Calculated properties

| Formula | Case | Functional | Remark | Result |
|---|---|---|---|---|
| hydroxylated monoclinic ZrO2(-111) with 4.5 bridging OH nm⁻² | reaction O-H* + MoO2Cl2 → O-MoO2Cl* + HCl at a full inhibitor layer of (dimethylamino)trimethylsilane (bound by SiMe3(NMe2) + H* → SiC3H9* + C2H7N; 3.0 per nm²), 1.33 nm² cell, gas at 10 Pa | transition-state theory on ωB97M-V//r2SCAN+rVV10 | not checked against measurements; from a constrained structure, not a true saddle; the top may be a constrained point on the way into the layer; with estimated vibrations | log10 of the rate constant of the reaction from the adsorbed state in s⁻¹ (400 °C) 2.5 |
| bare (100) face of TiN | reaction Mo(cht)(CO)3 → C10H7MoO3* + H* (by C-H scission, on the surface's metal atoms; Mo(cht)(CO)3 = tricarbonyl(cycloheptatriene)molybdenum) at a full inhibitor layer of bis(dimethylamino)dimethylsilane (bound by SiMe2(NMe2)2 → SiC4H12N* + C2H6N*; 1.1 per nm²), less one molecule per cell,, 1.78 nm² cell, gas at 10 Pa | transition-state theory on optB88-vdW//r2SCAN+rVV10 | not checked against measurements; with estimated vibrations | log10 of the rate constant of the reaction from the adsorbed state in s⁻¹ (250 °C) -0.1 |
| clean (110) surface of tungsten | reaction Ta(NtBu)(NMe2)3 → Ta(NtBu)(NMe2)2* + NMe2* (Ta(NtBu)(NMe2)3 = (tert-butylimido)tris(dimethylamido)tantalum) at a full inhibitor layer of aniline (bound by aniline → C6H6N* + ½ H2; 2.7 per nm²), less one molecule per cell,, 1.48 nm² cell, gas at 10 Pa | transition-state theory on rev-vdW-DF2//r2SCAN+rVV10 | not checked against measurements; its electronic state is in doubt; with estimated vibrations | log10 of the rate constant of the reaction from the adsorbed state in s⁻¹ (250 °C) -0.2 |
| bare Ru(0001) | reaction Ru(acac)2(CO)2 → Ru(acac)(CO)2* + acac* (Ru(acac)2(CO)2 = bis(acetylacetonato)dicarbonylruthenium) at a full inhibitor layer of butanethiol (bound by BuSH → C4H9S* + ½ H2; 5.7 per nm²), less one molecule per cell,, 1.57 nm² cell, gas at 10 Pa | transition-state theory on optB88-vdW//r2SCAN+rVV10 | not checked against measurements; from a constrained structure, not a true saddle; with estimated vibrations | log10 of the rate constant of the reaction from the adsorbed state in s⁻¹ (250 °C) -30.4 |
| amorphous HfO2 with 6.7 OH per nm² | reaction Si3H8 → SiH2(SiH3)* + SiH3*, 1.19 nm² cell, gas at 10 Pa | transition-state theory on rev-vdW-DF2//r2SCAN+rVV10 | this method missed its lab check on sticking probabilities; a higher saddle may lie on the way; a lower path may exist; one patch of a glass that a learned potential made; other bonds change too; with estimated vibrations | log10 of the rate constant of the reaction from the adsorbed state in s⁻¹ (250 °C) 0.9 |
| wurtzite CoO(0001) with 5.7 bridging OH per nm² (a model of cobalt's native oxide) | reaction Ru(tmm)(CO)3 → Ru(tmm)(CO)2* + CO (Ru(tmm)(CO)3 = tricarbonyl(trimethylenemethane)ruthenium) at a full inhibitor layer of (dimethylamino)trimethylsilane (bound by SiMe3(NMe2) + H* → SiC3H9* + C2H7N; 2.8 per nm²), less one molecule per cell,, 1.40 nm² cell, gas at 10 Pa | transition-state theory on rev-vdW-DF2//r2SCAN+rVV10 | not checked against measurements; this method nearly closes the oxide's gap; with estimated vibrations | log10 of the rate constant of the reaction from the adsorbed state in s⁻¹ (250 °C) -4.1 |
| (OH + H)/Si(100)-(2×1) (1 OH and 1 H per dimer, all OH on the same side of the row) | reaction Si-H* + MoCl5 → Si-MoCl4* + HCl, 1.18 nm² cell, gas at 10 Pa | transition-state theory on rev-vdW-DF2//r2SCAN+rVV10 | this method missed its lab check on sticking probabilities; a lower path may exist; a lower, reacted state exists; includes a surface proton's move; with estimated vibrations | log10 of the rate constant of the reaction from the adsorbed state in s⁻¹ (250 °C) 0.6 |
| amorphous Si3N4 with 4.3 NH2 and 4.3 NH per nm², carrying the product of N-H* + Ru(EtCp)(NC4H4) → N-Ru(EtCp)* + pyrrole | reaction Ru(EtCp)* + H2 → RuH* + EtCpH, 1.16 nm² cell, gas at 10 Pa | transition-state theory on ωB97M-V//r2SCAN+rVV10 | not checked against measurements; a lower path may exist; its edge-sharing tetrahedra may be unusually reactive; one patch of a glass that a learned potential made; the precursor's own reaction is doubtful; the saddle covers only part of the step; the slab has a lower form; with estimated vibrations | log10 of the rate constant of the reaction from the adsorbed state in s⁻¹ (250 °C) 0.9 |
| a-SiO2 slab with 4.1 surface OH per nm² | reaction O-H* + Ni(dmap)2 → O-Ni(dmap)* + Hdmap (Ni(dmap)2 = bis(1-dimethylamino-2-propoxo)nickel) at a full inhibitor layer of (dimethylamino)trimethylsilane (bound by SiMe3(NMe2) + H* → SiC3H9* + C2H7N; 2.8 per nm²), 1.45 nm² cell, gas at 10 Pa | transition-state theory on ωB97M-V//r2SCAN+rVV10 | not checked against measurements; crowded by its periodic images; from a constrained structure, not a true saddle; its electronic state is in doubt; one patch of a glass that a learned potential made; the slab has a lower form; with estimated vibrations | log10 of the rate constant of the reaction from the adsorbed state in s⁻¹ (250 °C) -14.2 |
| bare Mo(110) | reaction MoCl5 → MoCl4* + Cl* at a full inhibitor layer of FC6H4NH2 (bound by FC6H4NH2 → C6H5NF* + ½ H2; 2.6 per nm²), less one molecule per cell,, 1.54 nm² cell, gas at 10 Pa | transition-state theory on rev-vdW-DF2//r2SCAN+rVV10 | not checked against measurements; its electronic state is in doubt; with estimated vibrations | log10 of the rate constant of the reaction from the adsorbed state in s⁻¹ (400 °C) 10.2 |
| bare (100) face of TiC | reaction MoOCl4 → MoCl4* + O*, 1.21 nm² cell, gas at 10 Pa | transition-state theory on optB88-vdW//r2SCAN+rVV10 | r2SCAN+rVV10 missed its lab check on sticking probabilities; with estimated vibrations | log10 of the rate constant of the reaction from the adsorbed state in s⁻¹ (250 °C) -3.5 |
| amorphous Al2O3 with 7.2 OH per nm² | reaction O-H* + SiHCl3 → O-SiHCl2* + HCl, 1.11 nm² cell, gas at 10 Pa | transition-state theory on optB88-vdW//r2SCAN+rVV10 | r2SCAN+rVV10 missed its lab check on sticking probabilities; a lower path may exist; an adduct forms first, over the path's highest saddle; includes a surface proton's move; one patch of a glass that a learned potential made; other bonds change too; the slab has a lower form | log10 of the rate constant of the reaction from the adsorbed state in s⁻¹ (250 °C) 11.6 |
| clean (111) surface of copper | reaction Ru(dmpd)2 → Ru(dmpd)* + dmpd* (Ru(dmpd)2 = bis(2,4-dimethylpentadienyl)ruthenium), 1.48 nm² cell, gas at 10 Pa | transition-state theory on optB88-vdW//r2SCAN+rVV10 | r2SCAN+rVV10 missed its lab check on sticking probabilities; from a constrained structure, not a true saddle; with estimated vibrations | log10 of the rate constant of the reaction from the adsorbed state in s⁻¹ (250 °C) -3.6 |
| bare C54-TiSi2(001) slab | reaction MoO2Cl2 → MoOCl2* + O* at a full inhibitor layer of aniline (bound by aniline → C6H6N* + H*; 4.5 per nm²), 1.57 nm² cell, gas at 10 Pa | transition-state theory on optB88-vdW//r2SCAN+rVV10 | not checked against measurements; from a constrained structure, not a true saddle; the slab has a lower form; the top may be a constrained point on the way into the layer; with estimated vibrations | log10 of the rate constant of the reaction from the adsorbed state in s⁻¹ (400 °C) 1.0 |
| amorphous Ta2O5 with 4.7 OH per nm², carrying the product of O-H* + Ru(cymene)(chd) → O-Ru(cymene)(chd·H)* | reaction Ru(cymene)(chd·H)* + H2 → Ru(chd·H)(H2)* + cymene (with the co-reactant's H-H bond parted), 1.27 nm² cell, gas at 10 Pa | transition-state theory on rev-vdW-DF2//r2SCAN+rVV10 | not checked against measurements; a lower path may exist; an approximate top, which may be no true saddle; an unconfirmed saddle; one patch of a glass that a learned potential made; the slab has a lower form; with estimated vibrations | log10 of the rate constant of the reaction from the adsorbed state in s⁻¹ (250 °C) 0.7 |
| Mo native oxide, modeled as a-MoO3 with 4.1 OH/nm² | reaction Ru(PhEt)(Et-chd) → C16H21Ru* + H* (by C-H scission; Ru(PhEt)(Et-chd) = (1-ethyl-1,4-cyclohexadiene)(ethylbenzene)ruthenium), 1.46 nm² cell, gas at 10 Pa | transition-state theory on optB88-vdW//r2SCAN+rVV10 | r2SCAN+rVV10 missed its lab check on sticking probabilities; a lower path may exist; an upper limit; from a constrained structure, not a true saddle; its electronic state is in doubt; one patch of a glass that a learned potential made; with estimated vibrations | log10 of the rate constant of the reaction from the adsorbed state in s⁻¹ (250 °C) -2.4 |
| Cu2O(100) with 5.6 bridging OH per nm² (a model of copper's native oxide), carrying the product of Mo(cht)(CO)3 → Mo(cht)(CO)2* + CO | reaction Mo(cht)(CO)2* + H2 → MoH(CO)2(cht·H)*, 1.43 nm² cell, gas at 10 Pa | transition-state theory on optB88-vdW//r2SCAN+rVV10 | not checked against measurements; the reference surface relaxed to a lower form; with estimated vibrations | log10 of the rate constant of the reaction from the adsorbed state in s⁻¹ (250 °C) -0.3 |
| clean (0001) surface of cobalt | reaction Ru(EtCp)2 → C14H17Ru* + H* (by C-H scission; Ru(EtCp)2 = bis(ethylcyclopentadienyl)ruthenium) at a full inhibitor layer of butylphosphonic acid (bound by BuPO3H2 → PC4H10O3* + ½ H2; 5.4 per nm²), 1.47 nm² cell, gas at 10 Pa | transition-state theory on rev-vdW-DF2//r2SCAN+rVV10 | not checked against measurements; a structure isn't fully relaxed; a surface atom is drawn up, over an unknown barrier; from a constrained structure, not a true saddle; the inhibitors move aside, over an unknown barrier; with estimated vibrations | log10 of the rate constant of the reaction from the adsorbed state in s⁻¹ (250 °C) -42.3 |
| amorphous WO3 with 4.1 OH per nm² (a model of tungsten's native oxide), carrying the product of O-H* + MoOF4 → O-MoOF3* + HF | reaction MoOF3* + H2 → MoHF3(OH)*, 1.46 nm² cell, gas at 10 Pa | transition-state theory on rev-vdW-DF2//r2SCAN+rVV10 | not checked against measurements; from a constrained structure, not a true saddle; one patch of a glass that a learned potential made; the precursor's own reaction is doubtful; with estimated vibrations | log10 of the rate constant of the reaction from the adsorbed state in s⁻¹ (250 °C) -9.0 |
| bare (110) face of NiAl | reaction Hf(MeCp)2Me(OMe) → Hf(MeCp)2(OMe)* + Me* (Hf(MeCp)2Me(OMe) = methoxo(methyl)bis(methylcyclopentadienyl)hafnium), 0.92 nm² cell, gas at 10 Pa | transition-state theory on rev-vdW-DF2//r2SCAN+rVV10 | this method missed its lab check on sticking probabilities; with estimated vibrations | log10 of the rate constant of the reaction from the adsorbed state in s⁻¹ (250 °C) 1.0 |
| a-Si2N2O (NH2: 1.7 nm⁻², OH: 3.4 nm⁻², NH: 3.4 nm⁻²) | reaction N-H* + RuCp2 → N-Ru(C5H5)* + CpH (RuCp2 = bis(cyclopentadienyl)ruthenium), 1.18 nm² cell, gas at 10 Pa | transition-state theory on optB88-vdW//r2SCAN+rVV10 | r2SCAN+rVV10 missed its lab check on sticking probabilities; its edge-sharing tetrahedra may be unusually reactive; one patch of a glass that a learned potential made; the slab has a lower form; with estimated vibrations | log10 of the rate constant of the reaction from the adsorbed state in s⁻¹ (250 °C) -7.7 |